crystal	case	functional	remark	mean length of the stretching bonds [Å]
SiO2(101) (α-cristobalite, 4.9 single silanols/nm²)	band of the Si-O stretch of OH bonded to Si (mixed with the motion of the slab's own bonds; one mode per cell) at the reacting site after the step O-HfCl3* + H2Se → O-HfCl2(SeH)* + HCl (earlier: HfCl4 binds at O-H and loses Cl as HCl), 1.6 nm² surface cell	rev-vdW-DF2	the product may have lower forms	1.629